Simulation summary

Compound & Space group & Case & Theory & True shear stress τ at γ = 21% [GPa] & True shear stress τ at γ = 24.5% [GPa] & True shear stress τ at γ = 28% [GPa] & True shear stress τ at γ = 31.5% [GPa] \\
\hline
aluminum nitride & P63mc & B4 phase, fixed isotropic pressure 8 GPa, shear plane (0001), shear direction [1-100], all other stresses relaxed, hydrostatic state as the reference for stress and strain & RPBE & 17.4 & 18.3 & 18.6 & 18.0 \\